Relaxed structures from a DFT study of CH3 adsorbed on Si-terminated MnP-type RhSi(011) (axes b < a < c) precovered with 4.4 CH2CHCH2 per nm²

They can include metastable forms and reference structures, such as a clean host or a free molecule. Learned potentials proposed many of the starting structures, and made any amorphous part.

A slab (C22H38Rh48Si48), relaxed in rev-vdW-DF2 with the first 48 atoms held:
156
Lattice="13.2151 0 0 -5.5688 11.9845 0 0 0 25" pbc="T T F"
Si 12.645 1.027 6
Si 5.431 1.414 6
Si 7.949 4.023 6
Si 0.735 4.41 6
Si 3.253 7.019 6
Si 9.255 7.406 6
Si -1.443 10.016 6
Si 4.559 10.403 6
Rh 10.353 0.718 6.726
Rh 1.421 2.201 6.726
Rh 5.657 3.714 6.726
Rh 9.94 5.197 6.726
Rh 0.961 6.71 6.726
Rh 5.244 8.194 6.726
Rh -3.735 9.707 6.726
Rh 0.548 11.19 6.726
Rh 3.475 0.243 6.992
Rh 7.711 1.756 6.992
Rh -1.221 3.239 6.992
Rh 3.015 4.752 6.992
Rh 7.298 6.235 6.992
Rh -1.681 7.748 6.992
Rh 2.602 9.231 6.992
Rh 6.838 10.744 6.992
Si 3.701 2.543 7.718
Si 9.702 2.93 7.718
Si -0.995 5.539 7.718
Si 5.006 5.926 7.718
Si 7.524 8.535 7.718
Si 0.31 8.922 7.718
Si 2.828 11.531 7.718
Si -4.386 11.918 7.718
Si 0.161 2.173 8.795
Si 6.162 2.559 8.795
Si 8.68 5.169 8.795
Si 1.466 5.556 8.795
Si 3.984 8.165 8.795
Si -3.23 8.552 8.795
Si -0.712 11.161 8.795
Si 5.289 11.548 8.795
Rh 6.848 0.35 9.521
Rh 11.084 1.863 9.521
Rh 2.152 3.346 9.521
Rh 6.388 4.859 9.521
Rh -2.544 6.343 9.521
Rh 1.692 7.856 9.521
Rh 5.975 9.339 9.521
Rh -3.004 10.852 9.521
Rh 4.241 1.393 9.714
Rh 8.433 2.938 9.71
Rh -0.452 4.395 9.709
Rh -0.954 8.926 9.706
Rh 3.362 10.379 9.719
Rh 7.567 11.929 9.713
Rh 3.759 5.974 9.778
Rh 8.079 7.411 9.757
Si 9.106 0.731 10.462
Si 1.953 1.08 10.476
Si 4.399 3.735 10.473
Si 10.465 4.081 10.464
Si -0.272 6.712 10.47
Si 5.79 7.063 10.532
Si 8.261 9.71 10.501
Si 1.076 10.062 10.487
Si 5.664 0.402 11.734
Si 11.63 0.828 11.716
Si 0.984 3.434 11.728
Si 6.938 3.819 11.703
Si 9.466 6.39 11.72
Si 2.246 6.798 11.739
Si 4.782 9.387 11.67
Si -2.473 9.798 11.677
Rh 3.307 0.17 12.209
Rh 7.721 1.583 12.191
Rh -1.376 3.183 12.164
Rh 3.028 4.568 12.243
Rh -1.69 7.554 12.16
Rh 2.428 9.156 12.223
Rh 6.858 10.595 12.178
Rh 7.119 6.166 12.262
Rh 0.676 1.161 12.409
Rh 4.981 2.572 12.376
Rh 9.204 4.119 12.413
Rh 0.3 5.61 12.431
Rh -0.206 10.113 12.416
Rh 4.121 11.575 12.387
Rh 4.491 7.099 12.6
Rh 8.822 8.55 12.567
Si -4.19 11.016 13.249
Si 9.919 1.92 13.271
Si 2.703 2.311 13.286
Si 5.261 4.857 13.307
Si -1.977 5.268 13.291
Si 0.404 7.926 13.327
Si 6.546 8.416 13.253
Si 1.828 11.312 13.275
H -2.422 8.864 14.438
H 3.053 8.676 14.531
C 3.491 7.674 14.603
H 9.429 6.865 14.691
C -3.482 8.994 14.663
H 2.811 6.839 14.768
C 8.966 7.842 14.786
C 4.827 7.577 14.949
H 5.238 9.697 14.933
H 7.863 4.408 14.978
C 5.757 8.727 14.991
C -3.908 10.377 15.037
H 5.614 3.224 15.077
C 5.673 4.326 15.14
C 10.241 1.828 15.177
H -0.852 2.421 15.19
C 2.565 2.409 15.207
C -2.007 5.317 15.197
C 1.83 11.417 15.207
H 2.706 4.6 15.337
H 5.213 6.64 15.348
H 8.034 7.849 15.342
C 0.47 7.936 15.278
H 7.305 1.62 15.453
C 11.674 1.634 15.52
H 3.59 2.154 15.538
H 1.462 8.33 15.546
H -0.715 9.784 15.517
H 2.907 11.341 15.455
H 9.621 1.036 15.62
H 1.901 1.607 15.569
H 9.874 2.795 15.566
H -1.174 4.687 15.55
C 7.024 4.73 15.614
H 10.272 4.915 15.611
H -1.859 6.334 15.583
H 8.359 10.39 15.594
H 1.337 10.534 15.632
H -3.134 10.934 15.587
C 2.156 3.739 15.738
H 0.433 6.9 15.653
C 6.819 0.686 15.761
H 4.883 4.645 15.841
H 6.423 8.715 15.863
C -0.549 8.79 15.957
C 12.169 0.573 16.169
H 0.017 0.492 16.396
H 5.955 11.743 16.514
C 5.762 0.748 16.581
C 1.186 3.961 16.634
C 7.285 5.445 16.716
H -0.323 11.831 16.921
H 5.398 1.702 16.965
H 0.959 4.971 16.982
H 8.306 5.706 17
H 0.599 3.147 17.064
C -1.23 8.46 17.06
H 6.486 5.778 17.385
H -1.099 7.49 17.547
H -1.944 9.149 17.515

A slab (C21H35Rh48Si48), relaxed in rev-vdW-DF2 with the first 48 atoms held:
152
Lattice="13.2151 0 0 -5.5688 11.9845 0 0 0 25" pbc="T T F"
Si 12.645 1.027 6
Si 5.431 1.414 6
Si 7.949 4.023 6
Si 0.735 4.41 6
Si 3.253 7.019 6
Si 9.255 7.406 6
Si -1.443 10.016 6
Si 4.559 10.403 6
Rh 10.353 0.718 6.726
Rh 1.421 2.201 6.726
Rh 5.657 3.714 6.726
Rh 9.94 5.197 6.726
Rh 0.961 6.71 6.726
Rh 5.244 8.194 6.726
Rh -3.735 9.707 6.726
Rh 0.548 11.19 6.726
Rh 3.475 0.243 6.992
Rh 7.711 1.756 6.992
Rh -1.221 3.239 6.992
Rh 3.015 4.752 6.992
Rh 7.298 6.235 6.992
Rh -1.681 7.748 6.992
Rh 2.602 9.231 6.992
Rh 6.838 10.744 6.992
Si 3.701 2.543 7.718
Si 9.702 2.93 7.718
Si -0.995 5.539 7.718
Si 5.006 5.926 7.718
Si 7.524 8.535 7.718
Si 0.31 8.922 7.718
Si 2.828 11.531 7.718
Si -4.386 11.918 7.718
Si 0.161 2.173 8.795
Si 6.162 2.559 8.795
Si 8.68 5.169 8.795
Si 1.466 5.556 8.795
Si 3.984 8.165 8.795
Si -3.23 8.552 8.795
Si -0.712 11.161 8.795
Si 5.289 11.548 8.795
Rh 6.848 0.35 9.521
Rh 11.084 1.863 9.521
Rh 2.152 3.346 9.521
Rh 6.388 4.859 9.521
Rh -2.544 6.343 9.521
Rh 1.692 7.856 9.521
Rh 5.975 9.339 9.521
Rh -3.004 10.852 9.521
Rh 4.237 1.392 9.712
Rh 8.43 2.936 9.701
Rh -0.461 4.386 9.702
Rh 3.757 5.956 9.749
Rh 8.067 7.411 9.747
Rh -0.954 8.926 9.715
Rh 3.346 10.367 9.745
Rh 7.563 11.916 9.723
Si 9.104 0.728 10.449
Si -0.274 6.715 10.446
Si 1.954 1.073 10.467
Si 4.414 3.722 10.465
Si 10.449 4.077 10.453
Si 5.786 7.071 10.492
Si 8.262 9.704 10.544
Si 1.064 10.063 10.512
Si 4.789 9.393 11.641
Si 5.638 0.408 11.707
Si 11.618 0.795 11.721
Si 0.96 3.394 11.722
Si 6.913 3.822 11.717
Si 9.395 6.435 11.671
Si 2.198 6.78 11.683
Si -2.468 9.791 11.695
Rh 3.303 0.162 12.2
Rh 7.703 1.595 12.162
Rh -1.395 3.149 12.164
Rh 3.004 4.553 12.19
Rh 7.081 6.17 12.235
Rh -1.703 7.534 12.171
Rh 6.829 10.559 12.234
Rh 0.66 1.127 12.393
Rh 4.972 2.583 12.398
Rh 9.183 4.128 12.424
Rh 0.281 5.571 12.39
Rh 2.483 9.115 12.377
Rh 4.09 11.578 12.383
Rh 4.411 7.101 12.469
Rh -0.187 10.099 12.458
Rh 8.821 8.559 12.621
Si -2.014 5.287 13.015
Si 9.883 1.916 13.266
Si 2.687 2.299 13.281
Si 5.193 4.897 13.3
Si 0.471 7.887 13.293
Si 6.517 8.324 13.261
Si -4.187 11.008 13.271
Si 1.772 11.384 13.272
C 3.329 9.079 14.424
C 4.244 7.952 14.512
H -2.405 8.896 14.526
H 3.844 10.033 14.601
H 9.431 6.902 14.795
C -3.466 9.031 14.751
H 3.786 7.017 14.872
C 8.975 7.89 14.882
H 12.173 0.799 15.037
H 7.61 4.026 14.979
C 5.65 8.229 14.97
H 2.432 8.992 15.043
H 6.925 1.873 15.081
C 0.597 7.345 15.141
C -3.899 10.425 15.079
C 10.28 1.911 15.163
C 2.417 2.375 15.193
C 5.491 4.602 15.192
H 0.057 6.379 15.152
H -0.605 9.909 15.188
C 1.774 11.698 15.175
H 10.742 2.902 15.325
H 5.068 3.598 15.368
H 1.645 7.059 15.352
H 8.033 7.93 15.425
H 2.854 11.797 15.388
H 1.842 1.482 15.486
H 2.294 4.555 15.488
H 6.068 7.359 15.497
C 11.215 0.829 15.576
C 6.647 0.954 15.613
H 3.428 2.274 15.627
C 1.743 3.62 15.648
C 6.927 4.627 15.596
H 5.739 9.131 15.595
H -4.846 10.45 15.643
H -3.125 11.002 15.607
H 9.339 1.878 15.738
H 1.412 10.822 15.731
H 4.895 5.311 15.795
C 0.519 3.669 16.19
C -0.515 9.39 16.151
C 0.058 8.189 16.255
H -0.065 2.761 16.36
H 0.067 4.612 16.499
C 5.41 11.894 16.521
C 5.754 1.029 16.608
C 7.438 5.309 16.627
H 6.155 11.137 16.773
H 5.327 1.985 16.917
H 8.504 5.271 16.86
H -0.913 9.908 17.026
H 4.48 11.882 17.095
H 5.447 0.146 17.173
H 6.809 5.916 17.285
H 0.123 7.734 17.253
